Computed values

the reaction ScBr3* + H* → ScBr2* + HBr* on Sc/Si-terminated ScSi(010) (axes c < a < b) by RPBE//rev-vdW-DF2 (remark: the path's real top is probably higher; probably too high; only an estimate, as no saddle converged; the top lies below the separated reactants or products) → activation energy relative to the separately adsorbed reactants 2.77 eV